Simulation summary

Within rev-vdW-DF2//r2SCAN+rVV10, the removal of one surface atom as RuF4(g) on F-covered Ru(10-10) at a coverage of 6.5 F atoms/nm², starting from the clean surface (A = 0.92 nm² per surface cell) (remark: not checked against measurements; an upper bound; its electronic state is in doubt; r2SCAN+rVV10's magnetism here may be an artefact) is found to have a removal energy of the most easily removed site found, with surface species providing any ligands of 6.90 eV.
Within rev-vdW-DF2//r2SCAN+rVV10, the removal of one surface atom as GeI4(g) on I-covered Ge(100) at 7.8 I atoms/nm², starting from the clean p(2×2) buckled-dimer surface (A = 1.28 nm² per surface cell) (remark: not checked against measurements; a rebuilt layer, which a real surface needn't reach; an upper bound) is found to have a removal energy of the most easily removed site found, with surface species providing any ligands of 1.75 eV.
Within rev-vdW-DF2//r2SCAN+rVV10, the removal of one surface atom as SiBr4(g) on HBr-covered 4H-SiC(11-20) (7.5 HBr per nm², starting from the bare surface) (A = 1.07 nm² per surface cell) (remark: not checked against measurements; an upper bound) is found to have a removal energy of the most easily removed site found, with surface species providing any ligands of 8.23 eV.
The removal of one surface atom as CF(g) on initially bare diamond(100), with symmetric dimers (2×1), after adsorbing 15.8 HF per nm² (A = 1.01 nm² per surface cell) was studied in HSE06//r2SCAN+rVV10 (remark: not checked against measurements; an upper bound; r2SCAN+rVV10's magnetism here may be an artefact), where its removal energy of the most easily removed site found, with surface species providing any ligands equals 9.27 eV.
Within r2SCAN+rVV10, the removal of one surface atom as ZrI4(g) on I/ZrN(100) with 7.2 I atoms nm⁻² adsorbed on the originally clean surface (A = 0.84 nm² per surface cell) (remark: not checked against measurements; an upper bound) is found to have a removal energy of the most easily removed site found, with surface species providing any ligands of 4.50 eV.
Within HSE06//r2SCAN+rVV10, the removal of one surface atom as GaF3(g) on GaN(0001), with three F for every four top Ga atoms, after adsorbing 5.7 HF per nm² (1.05 nm² cell) (remark: not checked against measurements; a rebuilt layer, which a real surface needn't reach; an upper bound; the polar slab has an unscreened field) is found to have a removal energy of the most easily removed site found, with surface species providing any ligands of 3.02 eV.
Within rev-vdW-DF2//r2SCAN+rVV10, the removal of one surface atom as AuO(g) on O-covered Au(111) at a coverage of 27.5 O atoms/nm², starting from the clean surface (A = 0.87 nm² per surface cell) (remark: not checked against measurements; a rebuilt layer, which a real surface needn't reach; an upper bound) is found to have a removal energy of the most easily removed site found, with surface species providing any ligands of 4.84 eV.
The removal of one surface atom as H2O(g) on bare SrO-terminated tetragonal SrTiO3(001) after adsorption of 9.9 HCl per nm² (A = 1.21 nm² per surface cell) was studied in HSE06//r2SCAN+rVV10 (remark: not checked against measurements; a rebuilt layer, which a real surface needn't reach; an upper bound), where its removal energy of the most easily removed site found, with surface species providing any ligands equals 1.08 eV.
Within rev-vdW-DF2//r2SCAN+rVV10, the removal of one surface atom as SiI3(g) on initially unpassivated silicon (111), 2×2 adatom model with rest atoms, after adsorbing 11.7 iodine atoms per nm² (A = 1.53 nm² per surface cell) (remark: not checked against measurements; a rebuilt layer, which a real surface needn't reach; an upper bound) is found to have a removal energy of the most easily removed site found, with surface species providing any ligands of 1.33 eV.
The removal of one surface atom as RhO2(g) on O-covered Rh(111) at a coverage of 5.4 O atoms/nm², starting from the clean surface (A = 0.75 nm² per surface cell) was studied in rev-vdW-DF2//r2SCAN+rVV10 (remark: not checked against measurements; an upper bound; its electronic state is in doubt; r2SCAN+rVV10's magnetism here may be an artefact), where its removal energy of the most easily removed site found, with surface species providing any ligands equals 6.75 eV.
Within rev-vdW-DF2//r2SCAN+rVV10, the removal of one surface atom as Ag(g) on F-covered Ag(100) at a coverage of 18.1 F atoms/nm², starting from the clean surface (A = 1.33 nm² per surface cell) (remark: not checked against measurements; a rebuilt layer, which a real surface needn't reach; an upper bound) is found to have a removal energy of the most easily removed site found, with surface species providing any ligands of 3.29 eV.
Within HSE06//r2SCAN+rVV10, the removal of one surface atom as InI3(g) on I/InP(110) with 5.4 I atoms nm⁻² adsorbed on the originally clean surface (A = 1.47 nm² per surface cell) (remark: not checked against measurements; a rebuilt layer, which a real surface needn't reach; an upper bound) is found to have a removal energy of the most easily removed site found, with surface species providing any ligands of 2.57 eV.